compound	space group	case	theory	remark	surface energy [J/m2]
GdInO3	Pnma	(001) surface, 8.3 Å film	DFT (PBEsol)	-	1.28
(10-10)-oriented hexagonal Al₃CoNb₂ surface	P6₃/mmc	4.4 Å thick film	HSE06 hybrid DFT	doubtful: it includes the strain energy of another functional's geometry	1.97
(001)-oriented cubic Ru₁₂W surface	Im-3	7.1 Å thick film	HSE06 hybrid DFT	doubtful: it includes the strain energy of another functional's geometry	3.01
(100)-oriented monoclinic InCu₂Pd₈ surface	C2/m	19.8 Å thick film	r2SCAN+SOC	doubtful: it includes the strain energy of another functional's geometry	1.76
(101)-oriented tetragonal Pd₄CoFe surface	P4/mmm	10.5 Å thick film	GAM	doubtful: it includes the strain energy of another functional's geometry	1.58
(11-20)-oriented hexagonal Al₅Ga surface	P-6m2	8.5 Å thick film	DFT-LDA	doubtful: it includes the strain energy of another functional's geometry	0.97
(100)-oriented tetragonal silver(II) sulfate surface	I-4	5.9 Å thick film	DFT (PBEsol)	-	0.12
FePd3	R-3m	(11-20) surface, 6.8 Å film	DFT-LDA	doubtful: it includes the strain energy of another functional's geometry	2.31
(10-10)-oriented hexagonal CoMnGe surface	P-62m	21.0 Å thick film	MACE-MPA-0 (machine-learned potential)	-	1.73
(10-11)-oriented rhombohedral Ga₂Ir₂Ta₂Zr surface	R-3m	11.1 Å thick film	HSE06 hybrid DFT	doubtful: it includes the strain energy of another functional's geometry	2.45
(100)-oriented tetragonal NbRbCs₂OF₅ surface	I4mm	9.9 Å thick film	DFT (PBEsol)	-	0.24
(110)-oriented tetragonal Zn₄Ag₃Rh surface	P4/mmm	8.6 Å thick film	HSE06 hybrid DFT	doubtful: it includes the strain energy of another functional's geometry	1.15